First-principles data

crystal  symmetry  theory  atomic volume at 300 K with phonon contributions (PBEsol) [Å^3/atom]
Mg$_{2}$Co$_{5}$B$_{4}$ (magnesium cobalt boride)  #69  PBEsol, at 300 K with vibrations  10.21
intermetallic FeCo$_{7}$  #225  PBEsol, at 300 K with vibrations  10.62
intermetallic Mn$_{2}$Fe$_{3}$Al$_{4}$  #164  PBEsol, at 300 K with vibrations  12.08
Mo3Ir  Pm-3n  PBEsol, at 300 K with vibrations  15.18